Simulation summary

Task: estimate the DD-PBE0 on HSE06 geometries result for Ni$_{Si}$ in Si (charge -2, spin 1, about C3v symmetry, nucleus: Si with 4 Si at 2.34 to 2.36 Å, 3.95 Å from the atom with the most spin, mean of 3 alike) (remark: the isotropic part lacks core polarization).
Answer: A$_{iso}$(²⁹Si) 4.25 MHz and b(²⁹Si) (A∥ = a + 2b) 0.17 MHz

Task: estimate the hybrid DFT (HSE06) result for a vacancy of N in Si2N2O in Cmc21 (charge -2, spin 1/2, about C1 symmetry, nucleus: Si with 1 O at 1.64 Å and 3 N at 1.68 to 1.75 Å, 3.24 Å from the atom with the most spin) (remark: the isotropic part lacks core polarization).
Answer: A$_{iso}$(²⁹Si) -61.0 MHz and b(²⁹Si) (A∥ = a + 2b) -2.93 MHz

Task: estimate the DD-PBE0 on HSE06 geometries result for a vacancy of N next to interstitial H in β-Si3N4 in P63/m (charge -3, spin 1/2, on the N site with 3 Si at a mean 1.74 Å, about Cs symmetry, nucleus: Si with 3 N at 1.83 Å and 1 Si at 2.38 Å, 2.38 Å from the atom with the most spin, mean of 2 alike) (remark: the isotropic part lacks core polarization).
Answer: A$_{iso}$(²⁹Si) -73.7 MHz and b(²⁹Si) (A∥ = a + 2b) -19.7 MHz

Task: estimate the PBEsol on HSE06 geometries result for Sn on Si's site next to interstitial F in α-quartz SiO2 in P3221 (charge 0, spin 1/2, about C1 symmetry, nucleus: Si with 4 O at 1.60 to 1.62 Å, 3.98 Å from the atom with the most spin) (remark: HSE06, which gave the structure, may spread the hole too far; the isotropic part lacks core polarization).
Answer: A$_{iso}$(²⁹Si) 1.11 MHz and b(²⁹Si) (A∥ = a + 2b) -0.19 MHz

Task: estimate the r2SCAN on HSE06 geometries result for Si on C's site next to a vacancy of C in 4H-SiC in P63mc (4H polytype, charge -1, spin 1/2, on the quasi-cubic site of C and the quasi-cubic site of C, about C1 symmetry, nucleus: Si with 4 C at 1.87 to 1.89 Å, 3.17 Å from the atom with the most spin) (remark: the isotropic part lacks core polarization).
Answer: A$_{iso}$(²⁹Si) -18.1 MHz and b(²⁹Si) (A∥ = a + 2b) -0.41 MHz

Task: estimate the hybrid DFT (HSE06) result for a vacancy of Si next to interstitial H in zinc-blende SiGe in F-43m (an ordered alloy, charge -2, spin 1/2, about Cs symmetry, nucleus: Si with 4 Ge at 2.40 to 2.42 Å, 6.3 Å from the atom with the most spin, mean of 2 alike) (remark: the isotropic part lacks core polarization).
Answer: A$_{iso}$(²⁹Si) -11.5 MHz and b(²⁹Si) (A∥ = a + 2b) -2.30 MHz

Task: estimate the DD-PBE0 on HSE06 geometries result for N$_{O}$ in zircon-type HfSiO$_4$ (charge 0, spin 1/2, about Cs symmetry, nucleus: Si with 3 O at 1.62 Å and 1 N at 1.71 Å, 1.71 Å from the atom with the most spin) (remark: the isotropic part lacks core polarization).
Answer: A$_{iso}$(²⁹Si) 34.6 MHz and b(²⁹Si) (A∥ = a + 2b) 1.06 MHz